Computed values

When Cs2Zr9Ru12Al5Bi2 in P-4m2 is calculated with DFT (PBEsol), the volume is 19.6 Å³/atom.
We ran r2SCAN meta-GGA on Y5Ru3 in P4/mmm and found that its volume is 23.8 Å³/atom.
When Mg3Rh2Pd2Pb in P4/mmm is calculated with r2SCAN meta-GGA, the volume is 16.2 Å³/atom.
When Mg10Ni3O16 in C2/m (no spin) is calculated with HSE06 hybrid DFT, the volume is 9.8 Å³/atom.
We ran r2SCAN meta-GGA on Na2PtCuAl4Ge2 in P4/nmm and found that its volume is 18.1 Å³/atom.
When CuCrO4 in Cmcm is calculated with r²SCAN+U, the volume is 11.8 Å³/atom.
When Zn5Al18O32 in R3m is calculated with HSE06 hybrid DFT, the volume is 9.4 Å³/atom.
When Zr4BN in Cmmm is calculated with r2SCAN meta-GGA, the volume is 17.4 Å³/atom.
When Li2CaMgGa2N4 in Pc is calculated with HSEsol, the volume is 10.7 Å³/atom.
When Li2NiZnSb2 in I-42d is calculated with r2SCAN meta-GGA, the volume is 18.4 Å³/atom.
We ran r2SCAN meta-GGA on Nb5Te in Cmmm and found that its volume is 18.5 Å³/atom.
When AcPd2Pb in Pmma is calculated with r2SCAN meta-GGA, the volume is 24.5 Å³/atom.